Simulation summary

Calculations on Ru3Mo4 (space group I4/mmm, #139) (lattice parameters set to W3Mo4 values) with LDA yield a density of states within about 0.2 eV of the Fermi level of 1.270 states/eV per atom.

Calculations on Ni3Fe (space group Pmmn) (-2% biaxial strain in the (001) plane) with r²SCAN yield a density of states within about 0.2 eV of the Fermi level of 0.645 states/eV per atom, a spin polarisation near the Fermi level of -60.39 % and a largest spin moment on one atom of 3.038 μB. In experiments on unstrained Ni3Fe (Pm-3m), the ordered moment is 3 μB (for Fe, ordered alloy, approximate value, neutron scattering).

Calculations on NbSnPtTe6 (space group R3, #146) (-2% biaxial strain parallel to (0001)) with HSE06 yield a density of states within about 0.2 eV of the Fermi level of 0.419 states/eV per atom.

Calculations on MgMnAu2 (space group Fm-3m, #225) with r2SCAN+SOC yield a density of states within about 0.2 eV of the Fermi level of 0.354 states/eV per atom, a largest spin moment on one atom of 4.146 μB and a largest orbital moment on one atom, in size of 0.024 μB.

With LDA, we obtain for NiAl4 (space group I4/m, #87) (-1.2% biaxial strain parallel to (001)) a density of states within about 0.2 eV of the Fermi level of 0.403 states/eV per atom.

Calculations on Ca2IrO4 (space group I4/mmm, #139) with r2SCAN+SOC yield a density of states within about 0.2 eV of the Fermi level of 0.351 states/eV per atom.

Calculations on NbV4Rh5 (space group P4/mmm, #123) (uniaxially strained by +2.4% along [100]) with PBEsol yield a density of states within about 0.2 eV of the Fermi level of 1.114 states/eV per atom, an energy relative to the unstrained cell of 7.896 meV/atom and a uniaxial stress, positive in tension of 7.266 GPa.

With r²SCAN, we obtain for ScCr4C4 (space group I4/m, #87) a density of states within about 0.2 eV of the Fermi level of 0.745 states/eV per atom.

With LDA (VWN), we obtain for potarite (PdHg) (space group P4/mmm, #123) (+3% [100]/[001] shear strain) a density of states within about 0.2 eV of the Fermi level of 0.275 states/eV per atom and a mean Fermi velocity of 9.718 10⁵ m/s.

With HSE06, we obtain for VMo8 (space group I4/mmm) a density of states within about 0.2 eV of the Fermi level of 0.419 states/eV per atom.

Calculations on Ni5GaP (space group P4/mmm) (on the lattice of Pd5GaP) with r²SCAN yield a density of states within about 0.2 eV of the Fermi level of 0.341 states/eV per atom, a shear modulus (Hill average) of 33.17 GPa, a Young's modulus (Hill average) of 74.84 GPa, an elastic constant C11 of 79.72 GPa, an elastic constant C12 of 27.48 GPa and an elastic constant C13 of 4.42 GPa.

With mBEEF, we obtain for bismuth-IV a density of states within about 0.2 eV of the Fermi level of 0.525 states/eV per atom.

With vdW-DF-cx, we obtain for CaAu3Ni2 (space group P6/mmm, #191) a density of states within about 0.2 eV of the Fermi level of 0.673 states/eV per atom and a largest spin moment on one atom of 0.000 μB.

With r2SCAN+rVV10, we obtain for Hf4InSn (space group Cmmm, #65) a density of states within about 0.2 eV of the Fermi level of 0.431 states/eV per atom.

Calculations on Y2CoNi4Si3 (space group P-4m2, #115) (uniaxially strained by +2% along [100]) with AM05 yield a density of states within about 0.2 eV of the Fermi level of 0.841 states/eV per atom, a spin polarisation near the Fermi level of -20.46 % and a largest spin moment on one atom of 1.440 μB.

With HSE06, we obtain for Zr4B3C (space group Pm-3m, #221) a density of states within about 0.2 eV of the Fermi level of 0.375 states/eV per atom.